DFT results

## NbV2Ga in P4/mmm
r2SCAN meta-GGA results
interband ε2 (0.5 eV): 32
interband ε2 (0.75 eV): 27
interband ε2 (1 eV): 37
interband ε2 (1.25 eV): 37
interband ε2 (1.5 eV): 40
interband ε2 (2 eV): 29

## monoclinic Ba₂CoRuO₆ in C2/m
r²SCAN+U results
distance to the next valence band of its spin: 0.10 eV

## ScMgRh in Pnma
r2SCAN meta-GGA results
electrons per atom (filled shells, Sc 3d): 1.8
band centre from the Fermi level (filled shells, Sc 3d): -2.14 eV
electrons per atom (filled shells, Rh 4d): 8.7
band centre from the Fermi level (filled shells, Rh 4d): -2.53 eV

## monoclinic Cs₃Ce₂YS₆ in C2/m
r²SCAN+rVV10 shifted to the HSE06 gap results
refractive index at 589 nm (perpendicular to the ab plane): 2.02
refractive index at 589 nm (along a): 2.09
refractive index at 589 nm (along b): 2.09

## cubic ZrTaCr₄ in F4̄3m
r2SCAN meta-GGA results
plasma frequency: 4.45 eV
rms Fermi velocity: 4.50 ×10⁵ m/s
resistivity times mean free path: 11.5 ×10⁻¹⁶ Ω m²

## orthorhombic Li₂PaO₃ in Cmmm
r2SCAN meta-GGA results
volume: 13.0 Å³ per atom

## triclinic In₂USnCl₈ in P1̄
HSE06 hybrid DFT results
calculated least direct gap: 2.41 eV

## monoclinic KLi₂PaBr₈ in C2/m
HSE06 hybrid DFT results
calculated least direct gap: 2.60 eV
calculated band gap with spin-orbit coupling: 2.39 eV
calculated least direct gap with spin-orbit coupling: 2.42 eV